Simulation summary

r²SCAN+rVV10 predicts that the ligand transfer O* + GeF4 → O-GeF3* + F*, which hands F to a top Si atom (originally bonded to 4 O) on amorphous SiO₂ (1.4 free OH per nm²) (1.45 nm² surface cell) (remark: not checked against measurements; a higher saddle may lie on the way; one patch of a glass that a learned potential made; the saddle covers only a later part of the step; the site is in a strained three-membered ring; the surface is metastable, as it has a lower form) has an activation energy from the adsorbed state of 0.50 eV, an energy of the TS referenced to the separated reactants of -0.18 eV and an Ea,overall (largest rise from any state to a later one) of 0.50 eV.